In-Ga-Zn oxide (amorphous, 4:1:1 metal atomic ratio), O atom (bonded to 3 In and 1 Zn; 3.96 Å from the defect) at an O vacancy holding two H (charge +2; as one H on metal and a hydroxyl; the missing O was bonded to 2 In, 1 Ga and 1 Zn; nearest metals In at 1.6 Å, Ga at 2.4 Å, In at 2.5 Å, Zn at 2.8 Å and In at 3.7 Å) by LAK on r2SCAN geometries (remark: such values missed their lab check; a learned potential made the glass) -> oxygen-17 quadrupolar coupling C_Q 1.37 MHz
H segregated to the coincidence interface between Rh(111) and N-terminated wurtzite AlN(000-1), one solute atom per 0.75 nm², matched at 4:3 surface cells, rotated by 30°, AlN strained by -0.1% and -0.1% by RPBE (remark: not checked against measurements; an idealized interface, with no sites tried inside the AlN) -> minimum segregation energy over all sites, relative to an interstitial site in bulk Rh (negative if bound) -0.13 eV
OH-terminated α-cristobalite SiO2(101) bearing 4.9 single Si–OH groups per square nanometer, C atom (in C3H10N, which has no bond to the surface; bonded to 2 H, N and C) of reacted HNEtMe (turned into C3H10N (with H from the slab, with no bond to the surface)), coverage 0.61 per nm² by r2SCAN+rVV10 (remark: other products may be lower) -> d(C–H) 1.09 angstrom, d(C–N) 1.49 angstrom, carbon–carbon bond length 1.51 angstrom, height along the surface normal, measured from the adsorbate-free slab's topmost heavy atom 1.2 angstrom
zinc-blende-type GaN alloyed with Mg and Ti at cation fractions of 4.17% and 4.17%, respectively, stress-free, one quasi-random Ga44Mg2Ti2N48 cell by GGA-PBEsol (remark: the same calculation in HSE06 missed its lab check) -> computed bandgap energy (counting any defect levels) 1.57 eV